Calculated properties

At the r²SCAN+U level, O13P3Ti3 (space group P21/m) shows a first-neighbor distance r(P–O) of 1.51 Å and a first-neighbor distance r(Ti–O) of 1.77 Å.
According to r²SCAN+rVV10, As4Sr (space group P41212) has a closest As–As contact distance of 2.42 Å and a first-neighbor distance r(Sr–As) of 3.07 Å.
According to r²SCAN, Ga2Sc2Zn3 (space group C2/m) has a closest Zn–Zn contact distance of 2.42 Å, a first-neighbor distance r(Zn–Ga) of 2.55 Å and a first-neighbor distance r(Sc–Ga) of 2.86 Å.
At the r²SCAN level, LaZn2Al6 (space group P4/mmm) shows a closest Zn–Zn contact distance of 2.52 Å, a first-neighbor distance r(Zn–Al) of 2.60 Å, a closest Al–Al contact distance of 2.86 Å and a first-neighbor distance r(La–Zn) of 3.17 Å.
According to r²SCAN, Al3Co4Hf (space group P4/mmm) has a first-neighbor distance r(Co–Al) of 2.50 Å and a first-neighbor distance r(Hf–Co) of 2.58 Å.
At the r²SCAN+rVV10 level, BaNa2S2 (space group P-3m1) shows a first-neighbor distance r(Na–S) of 2.80 Å and a first-neighbor distance r(Ba–S) of 3.20 Å.
According to r²SCAN+rVV10, C3H8N4O2 (space group P21/c) has a first-neighbor distance r(H–N) of 1.01 Å, a first-neighbor distance r(C–H) of 1.09 Å, a first-neighbor distance r(O–N) of 1.24 Å, a first-neighbor distance r(C–N) of 1.32 Å and a closest N–N contact distance of 1.32 Å.
According to r²SCAN, P2Pd7Y (space group I4/mmm) has a first-neighbor distance r(Pd–P) of 2.40 Å and a first-neighbor distance r(Y–Pd) of 2.84 Å.